Calculated properties

Task: estimate the r2SCAN result for K2ZnSn (space group No. 63).
Answer: formation energy from the elements -0.25 eV/atom

Q: What does r2SCAN give for Ti4Ni3Pd2 (space group No. 12)?
A: The formation energy from the elements is -0.40 eV/atom.

Task: estimate the r2SCAN result for La2Ni2Sn3 (space group Cmcm).
Answer: formation energy from the elements -0.59 eV/atom

Q: What does r2SCAN give for Mn2AuSe4 (space group No. 227)?
A: The formation energy from the elements is -0.55 eV/atom.

Q: What does r2SCAN give for ZnTiO3 (zinc metatitanate) (space group No. 167)?
A: The formation energy from the elements is -2.60 eV/atom.
In experiments on ZnTiO3 (R-3), the formation enthalpy is -309.1 kcal/mol, or -2.681 eV/atom (298 K).

Q: What does r2SCAN give for Mn2Pt9Ga (space group No. 123)?
A: The formation energy from the elements is -0.49 eV/atom.

Q: What does r²SCAN+U give for Li6MnFe2O6 (space group C2/m)?
A: The formation energy from the elements is -1.86 eV/atom.

Task: estimate the r²SCAN+rVV10 result for NaTl2NpTe4 (space group No. 10).
Answer: formation energy from the elements -0.73 eV/atom